Calculated properties

Crystal; Space group; Case; Theory; Result
K₂CaBr₄; #12; -; PBEsol; volume 33 Å³ per atom
TiMo7N8; P-6m2; Sb substituting for Mo (site 3 of 4), 4.76% Sb; r2SCAN; density of states within about 0.4 eV of the Fermi level 0.383 states/eV per atom
CsRbMg₂Bi₂; #99; -; r2SCAN; "lattice constant a 5.009 Å; lattice constant c 8.980 Å"
Cu₂TeCl₆; #148; two-dimensional (2D) nanosheet, 2 layers thick; r2SCAN+D3(BJ); cleavage energy 0.3 J/m²